Task: estimate the Boltzmann equation in r2SCAN result for orthorhombic CaPt3O6 in Immm.
Answer: share of the lattice thermal conductivity that is tunnelling between modes at 300 K by the Boltzmann equation in r2SCAN 3.00 %, ratio of the best direction's lattice thermal conductivity to the worst's at 300 K by the Boltzmann equation in r2SCAN 1.31, lattice thermal conductivity in its worst direction at 300 K by the Boltzmann equation in r2SCAN 9.51 W/(m K), mean width of the phonons, as a share of their frequency, at 300 K by the Boltzmann equation in r2SCAN 2.00 % and mean lattice thermal conductivity at 300 K by the Boltzmann equation in r2SCAN 11.01 W/(m K)